First-principles data

When MnAl [Pmma] is calculated with r2SCAN, the largest site-resolved magnetic moment is 3.27 μ_B, the J_s is 0.00 T, the magnitude of the spin polarization at the Fermi level is 0.00 % and the min(E_non-FM) − E_FM is -38 meV per magnetic atom. In the lab, MnAl (L1_0, P4/mmm) shows a saturation magnetisation of 0.704 T. In the lab, MnAl (τ, P4/mmm) shows an ordered moment of 1.94 μB (for Mn).